When a sheet of Fe2STe (uniaxially strained in-plane by +4.8%, normal to a shortest lattice vector, remaining dimensions unchanged) is calculated with BLYP (remark: doubtful), the energy relative to the unstrained cell is 40.80 meV/atom and the uniaxial stress, positive in tension is 3.791 N/m.
When Ba2ZrTiO6 (P4/mmm) (+1% biaxial strain in the (100) plane) is calculated with rigid-ion Morse (force field), the energy relative to the unstrained cell is 2.886 meV/atom and the mean in-plane stress, positive in tension is 3.264 GPa.
We ran SevenNet-l3i5 (machine-learned potential) on Hf2Zr2TiN5 (No. 166) (under biaxial strain of -1% in the (0001) plane) and found that its energy relative to the unstrained cell is 3.019 meV/atom and its mean in-plane stress, positive in tension is -4.217 GPa.
We ran PET-OMat-S+D3(BJ) (machine-learned potential) on InGaSSe (No. 187) (-3% strain applied along the [1-100] axis) and found that its energy relative to the unstrained cell is 4.932 meV/atom and its uniaxial stress, positive in tension is -2.131 GPa.